Simulation summary

r²SCAN+rVV10 gives C9H7FeO4 (space group P-1) a bulk modulus of 16 GPa.
r2SCAN gives CuNiSc2 (space group P4/mmm) a bulk modulus of 105 GPa.
r2SCAN predicts that Pd6SrSi4 (space group P-6m2) has a bulk modulus of 154 GPa.
r2SCAN predicts that alpha-Hf2O(PO4)2 (space group C2/m) has a bulk modulus of 92 GPa.